Calculated properties

Task: estimate the TASK result for a V_N+F defect near the interface of a pseudomorphic Al₀.₂₅Ga₀.₇₅N film on GaN(0001) (1.0 Å into the Al0.25Ga0.75N from interface 1, the Ga face, (0001), of GaN against Al0.25Ga0.75N) (remark: one site in one model; the same calculation in HSE06 missed its lab check).
Answer: defect transition level (+2/0) above E_V of GaN 2.51 eV

Q: What does optB88-vdW//rev-vdW-DF2 give for dissociation of adsorbed N₂H₄ into 2 adsorbed NH₂ on Mo(321) at a Cl precoverage of 7.2 nm⁻² (periodic surface cell of 1.11 square nanometres) (remark: the same calculation in rev-vdW-DF2 missed its lab check on clean surfaces' barriers)?
A: The E_a from the adsorbed reactant is 0.55 eV, the E_a of the reverse step, with the products adsorbed apart as the reference is 3.20 eV and the transition-state destabilization relative to the clean surface, both energies referenced to the gas (positive = less stable) is 0.47 eV.

Task: estimate the r²SCAN result for hafnium disilicide (space group #63) (C49 structure, axes c < a < b, in tension along [001], other stresses relaxed) (remark: past the first instability in r2SCAN).
Answer: E_strain at tensile strain ε = 12.5% 146.0 meV/atom, E_strain at tensile strain ε = 15% 196.5 meV/atom, E_strain at tensile strain ε = 17.5% 252.7 meV/atom, E_strain at tensile strain ε = 20% 313.1 meV/atom, E_strain at tensile strain ε = 22.5% 376.0 meV/atom and E_strain at tensile strain ε = 25% 440.1 meV/atom

Q: What does r²SCAN give for the N_O–B_Si center in alpha-quartz silica (space group #154) (ground-state configuration in each charge state) (remark: the supercell may bias an open shell's anisotropy; not checked against measurements)?
A: The rate of change of the formation energy with equibiaxial tensile strain in (001), charge +1, Fermi level at the top of the valence band is 179 meV/%, the dE_f/dε for uniaxial stress ∥ [100] (ε > 0 in tension, q = +1, E_F = E_VBM, min. over orientations) is 25 meV/% and the strain coefficient of the formation energy (tension positive) for uniaxial loading along [100] with free lateral relaxation, most positive over orientations, charge +1, Fermi level at E_V is 173 meV/%.

Task: estimate the GGA-PBEsol result for interstitial tin diffusion in fluorite calcium fluoride (path: the lowest for long-range travel, charge 0) (remark: depends on the cell's size; not checked against measurements).
Answer: diffusion energy barrier 1.05 eV

Q: What does r²SCAN give for interfacial Au in the Cu(111)/SiO₂(0001) coincidence interface (crystalline SiO₂, α-quartz structure, O-terminated) (most open Cu site, solute density 1/0.66 nm⁻², coincidence cell 4:1, twist 0°, ε(SiO₂) = 2.8%, 2.8%) (remark: not checked against measurements; an idealized interface, with no sites tried inside the SiO2)?
A: The segregation energy relative to a substitutional site in bulk Cu (negative = favorable segregation) is 1.18 eV.

Task: estimate the r2SCAN ΔSCF on r2SCAN+rVV10 geometries result for a surface As atom (bonded to 2 In, and to O of the adsorbate; 0.2 Å above the adsorbate-free surface's top heavy atom) beside adsorbed atomic O on bare In₀.₅Ga₀.₅As (110) substrate (surface coverage 0.69 nm⁻²) (remark: its lab check passed, but had no case like this; the alloy is an ordered stand-in; its calibration, in a metal, may not carry over; a bond of the surface opens).
Answer: As 3d5/2 binding energy (referenced to the vacuum level of the adsorbate-free surface, calibrated to one measured line) 46.11 eV

Q: What does binary-encounter-Bethe (BEB) theory on G0W0 levels//ωB97X-D3(BJ) give for gaseous SiH2(OEt)2 (name: diethoxysilane) (remark: not checked against measurements)?
A: The total ionisation cross section σ_ion for 12 eV electrons is 0.219 Å², the total ionisation cross section σ_ion for 15 eV electrons is 1.71 Å², the total ionisation cross section σ_ion for 20 eV electrons is 5.71 Å², the total ionisation cross section σ_ion for 30 eV electrons is 11.9 Å², the total ionisation cross section σ_ion for 50 eV electrons is 17.2 Å² and the total ionisation cross section σ_ion for 70 eV electrons is 18.5 Å².

Task: estimate the LDA result for polar orthorhombic HfO₂ (space group Pca2_1) with 3.12% of the cations replaced by Ba and 3.12% by Mo (σ = 0, Hf₃₀BaMoO₆₄ SQS (one configuration), monodomain, direction 1 = longest axis, direction 3 = +P defined from the fluorite structure) (remark: not checked against measurements; functionals disagree widely).
Answer: substrate-clamped piezoelectric response d33,f along c -4.76 pm/V

Task: estimate the PBEsol on r2SCAN+rVV10 geometries result for a (101̄0)-cut slab of B4 (wurtzite, P63mc) GaN with 6 cationic layers and vacuum on both sides (p(2×1), clean surfaces, 1 Al on Ga sites per 33 Å², dopants one cation layer below the surface) (remark: not checked against measurements).
Answer: solution energy (taking up wurtzite AlN and giving off wurtzite GaN) 0.041 eV per Al and dopant-induced shift in the vacuum-level step ΔE_vac (dopant side minus far side) -0.02 eV

Q: What does r²SCAN give for an O atom (bonded to 2 In and 1 Ga; 1.52 Å from the defect) at an O vacancy holding two H (charge +2; as one H on metal and a hydroxyl; the missing O was bonded to 1 In and 2 Ga; nearest metals Ga at 1.8 Å, Ga at 2.0 Å, In at 2.6 Å, In at 3.3 Å and In at 3.3 Å) in amorphous In-Ga oxide (In:Ga = 2:1) (remark: such values missed their lab check; a learned potential made the glass; includes a lasting rearrangement of the glass; the sign means little, as η is near 1)?
A: The nuclear quadrupole coupling constant C_Q of ¹⁷O is 3.98 MHz and the quadrupole asymmetry parameter η is 0.99.

Q: What does r2SCAN+rVV10 give for an individual Ir atom on the (100) surface of Ag (remark: functionals disagree on its spin)?
A: The shortest distance to an Ag atom at the most stable adsorption site is 2.61 Å, the vertical distance above the outermost atom of the clean surface, at the minimum-energy site is 1.45 Å, the Bader charge in the ground-state adsorption site is -0.35 e and the abs(m_s) of the adatom from Hirshfeld partitioning, lowest-energy adsorption site is 1.07 μ_B.

Q: What does rev-vdW-DF2 give for the band of the N-H stretch of hydrogen-bonded NH2 bonded to Hf and Si (one mode per cell) at the reacting site before the step N-HfCl3* + NH3 → N-HfCl2(NH2)* + HCl (earlier: HfCl4 binds at N-H and loses Cl as HCl) on (0001) face of beta-Si₃N₄ carrying 6.0 NH₂ sites and 6.0 NH sites per nm² (slab model with a cell area of 1.5 nm²) (remark: not checked against measurements)?
A: The infrared band strength per cell for out-of-plane polarisation is 29 km/mol.

Task: estimate the HSE06 on r2SCAN geometries result for an In atom (bonded to 5 O; 3.91 Å from the defect) at interstitial H (charge +1; as a hydroxyl; nearest metals Ga at 2.7 Å, In at 2.7 Å, In at 2.8 Å, In at 2.9 Å and In at 3.0 Å) in amorphous oxide with a metal composition of In:Ga:Zn = 4:1:1 (remark: such values missed their lab check, which had only other elements; a learned potential made the glass; includes a lasting rearrangement of the glass).
Answer: quadrupole coupling constant C_Q of ¹¹⁵In -383 MHz

Q: What does r²SCAN give for an O atom (bonded to 3 Ga; 2.84 Å from the defect) at an O vacancy (charge +2; the missing O was bonded to 3 Ga and 1 Zn; nearest metals Zn at 2.3 Å, Ga at 2.4 Å, Ga at 2.5 Å, Ga at 2.6 Å and Ga at 3.2 Å) in amorphous oxide of Ga and Zn in the atomic ratio 5:1 (remark: not checked against measurements; a learned potential made the glass; includes a lasting rearrangement of the glass; without the cell's charged background, about 0.2 eV higher per unit of positive charge; with the core hole its sign may differ)?
A: The ΔE_B(O 1s, initial state) with respect to the pristine-film O average is 0.03 eV and the O 1s BE shift (initial state only, same atom, defective minus pristine) is -0.02 eV.

Q: What does DD-r2SCAN give for Pb on Mg's site in MgO (space group Fm-3m) (net spin 0 μB at charge +2 and 1 μB at charge +1) (remark: such barriers missed their lab check, and real ones can be far lower)?
A: The Marcus barrier height for electron trapping at the defect with charge +2 is 1.35 eV, the classical activation energy for hole capture at charge +1, from the CC diagram is 1.35 eV and the Marcus-theory energy barrier to hole capture, initial charge +1 is 1.01 eV.

Task: estimate the r²SCAN result for W_Al in ordered Ga₀.₂₅Al₀.₇₅P (space group #215) (ordered alloy).
Answer: nearest-neighbour distance d_NN of W (neighbour: P), charge +2 2.35 Å, Δr(W) from the lattice site, q = +2 0.01 Å, nearest-neighbour distance d_NN of W (neighbour: P), charge +1 2.38 Å, Δr(W) from the lattice site, q = +1 0.01 Å, nearest-neighbour distance d_NN of W (neighbour: P), charge 0 2.36 Å and Δr(W) from the lattice site, q = 0 0.00 Å

Task: estimate the HISS result for Mn_Si in sinoite (disilicon dinitride oxide) (overall spin moment 4 μB when the defect charge is -1, 5 μB when it is -2) (remark: this method missed its lab check).
Answer: (-/2-) charge transition level above the VBM 4.11 eV and (-/2-) charge transition level below the CBM 3.32 eV

Q: What does GGA-PBEsol give for randomly placed Pd atoms on Ru sites in RuAl (space group Pm-3m) (2.8 per 100 lattice sites, or 6% of the Ru sites)?
A: The root-mean-square displacement of atoms from their ideal lattice positions is 0.03 Å and the ε_max, largest principal strain against the volume-matched perfect crystal, in any cell, ±2 pp is 0.1 %.

Task: estimate the r2SCAN+rVV10 result for a polar o-phase (Pca21) Hf₀.₅Zr₀.₅O₂ (011) film with 8 layers of metal ions and vacuum on both sides (P ∥ c, alt. Hf/Zr planes, F⁻ ads. on (+) face, O swapped for F on (−) face, 2 each per 37 Å²) (remark: not checked against measurements).
Answer: bulk energy of the parent phase with respect to monoclinic P21/c bulk 38.7 meV per cation

Task: estimate the r²SCAN result for titanium dioxide (space group #136) (rutile structure, uniaxial tensile stress along [100]) (remark: past the first instability in r2SCAN).
Answer: tensile stress (true) at 2.5% extension 3.94 GPa, tensile stress (true) at 5% extension 8.25 GPa, tensile stress (true) at 7.5% extension 12.7 GPa, tensile stress (true) at 10% extension 17.0 GPa, tensile stress (true) at 12.5% extension 21.1 GPa and tensile stress (true) at 15% extension 24.5 GPa

Q: What does GGA-PBEsol give for magnesium- and titanium-codoped wurtzite GaN, with 8.33% and 8.33% of cation sites occupied, respectively (ε = -2% (biaxial), (0001) film, Ga₄₀Mg₄Ti₄N₄₈ SQS supercell, collective wurtzite-to-wurtzite inversion via the layered-hexagonal geometry) (remark: the same calculation in r2SCAN+rVV10 missed its lab check; real films switch at far lower fields)?
A: The E_c (intrinsic, max. path slope, forward) is 42.4 MV/cm and the backward intrinsic coercive field (maximum-slope estimate from the switching path) is 40.1 MV/cm.

Q: What does HSE06 (relaxed in HSE06) give for interstitial molecular O₂ in amorphous indium zinc oxide (In:Zn = 1:1) (at a site beside a void where it rests at charge 0 as a triplet O2 molecule, with O bonded to In at 2.58 Å, and O bonded to Zn at 2.19 Å, Fermi level at the conduction band minimum, against O2 gas) (remark: a learned potential made the glass; not checked against measurements, and a related check on crystals missed; without dispersion; one site in one model)?
A: The formation energy of the defect in the -2 charge state is 0.95 eV.

Q: What does rev-vdW-DF2 give for atomic I on acac-precovered Rh(111) (1.9 acac/nm²) (1.57 nm² cell, acac: acetylacetonate)?
A: The adsorbate net charge from Bader charge analysis is -0.01 e, the adsorption-induced work function change is -0.06 eV and the maximum harmonic vibrational wavenumber of the adsorbate is 127 1/cm.

Q: What does rev-vdW-DF2 give for W adatom on a free-standing 1H-TaS₂ monolayer containing a single top-layer S vacancy (remark: the same calculation in r2SCAN+rVV10 missed its lab check)?
A: The energy at the most stable site relative to an adatom on the pristine sheet is 0.07 eV.

Q: What does RPBE give for diffusion of the pair of substitutional P and a vacancy on Si sites along the (211) twin boundary in C11b MoSi2 (remark: not checked against measurements)?
A: The ΔE_seg (reference: same defect in bulk MoSi₂, negative = segregation favored) is -0.76 eV.

Task: estimate the B3LYP-D4/C-PCM result for the first transition state in the aqueous cleavage of the Si-Si bond of SiHF2-SiH3 (a cluster model of silicon) by acid hydrolysis with H3O⁺ (3 further explicit waters, etchant at 1 mol/L, associative path; at this point: Si-O forms and H transfer).
Answer: d(Si–Si) for the bond to the leaving group 2.353 Å, magnitude of the imaginary frequency ν‡ 89 1/cm, silicon–oxygen separation along the forming bond 1.987 Å and angle between the incoming and leaving groups at the reaction center 96 °

Task: estimate the PBEsol + Landauer transport result for C in the core of the Σ5 (001) CSL twist boundary in bcc W (interstitial solute, N/A = 1.0 nm⁻²) (remark: the same calculation in r2SCAN missed its lab check on pure metals' clean boundaries; may not be converged).
Answer: added area-specific resistance vs. the undoped boundary -0.29 fΩ m², Sharvin-corrected specific resistance 1.60 fΩ m², mean electron reflectance 60.7 % and G/A (Landauer) 0.3789 ×10¹⁵ S/m²

Q: What does PBEsol ΔSCF on r2SCAN+rVV10 geometries give for an F atom (in C4F6; bonded to C; one of 6 alike) of reacted hexafluorobutadiene (turned into C4H4F6N2 (with H4N2 from the slab, on Si)) on Si(100)-(2×1) with one NH₂ and one H coadsorbed on each dimer in a non-alternating arrangement along the row (surface coverage 0.85 nm⁻²) (remark: not checked against measurements; other products may be lower)?
A: The F 1s CLS relative to gas-phase C₄F₆ (F bonded to C, averaged over 6 atoms) is -3.44 eV.

Q: What does RPBE//rev-vdW-DF2 give for the reaction Ir(acac)3* → Ir(CH₃C(O)CC(CH₃)O)(acac)2* + H* on Ir(111) precovered with 15.5 Zn per nm² (1.61 nm² cell, acac: acetylacetonate) (remark: the barrier may be too high, as the path starts above the reactants' lowest state; it binds differently on the clean surface)?
A: The transition-state destabilization relative to the clean surface, both energies referenced to the gas (positive = less stable) is 2.80 eV.

Q: What does HSE06 ΔSCF on r2SCAN+rVV10 geometries give for a Ru atom (in O4Ru; bonded to 4 O, and to N of the surface) of reacted RuO4 (split into O3Ru (on Ga and N) and O (on Ga)) on bare GaN(10-10) (coverage 1.01 per nm²) (remark: not checked against measurements; other products may be lower; less sure, as electrons probably drifted into a level that the hole pulls down; less sure for a transition metal in a compound)?
A: The Ru 3d5/2 BE shift from Ru with 4 bonded O neighbors in RuO₄ vapor is -6.59 eV.

Q: What does RPBE//rev-vdW-DF2 give for an adlayer of AlCl on Al-terminated NiAl(100) (1.0 nm² cell) (remark: not checked against measurements)?
A: The average adsorption energy per adsorbate at a coverage of 8.0 nm⁻² (negative if bound) is -1.71 eV, the average adsorption energy per adsorbate at a coverage of 9.0 nm⁻² (negative if bound) is -1.61 eV and the average adsorption energy per adsorbate at a coverage of 10.0 nm⁻² (negative if bound) is -1.41 eV.